Simulation summary

r2SCAN+rVV10 gives a surface Ni atom (bonded to 6 Al and 4 Ni, and to C of the adsorbate; level with the adsorbate-free surface's top heavy atom) beside reacted CF3 (split into CF2 (on Ni) and F (on Al)) on clean NiAl(110) (at a coverage of 1.08/nm²) (remark: other products may be lower) a minimum bond distance r_min(Ni–Al) of 2.47 Å, a d_max(Ni–Al) of 2.56 Å, a min. Ni-Ni bond distance of 2.85 Å, a d_max(Ni–Ni) of 2.98 Å and a d(Ni–C_ads) of 1.80 Å.